With MACE-MPA-0 (machine-learned potential), we obtain for Cu₈GaGeSi [Imm2, #44] a cell volume per atom of 13.1 Å^3/atom.

Calculations on Mn₂PbSc₂Si [Imma, #74] with HISS yield a cell volume per atom of 20.2 Å^3/atom.

With PBEsol, we obtain for Mo3Pb [Pm-3n] a cell volume per atom of 16.7 Å^3/atom.

Calculations on As₃BrHg₂ [C2/c, #15] with PBEsol yield a cell volume per atom of 25.1 Å^3/atom.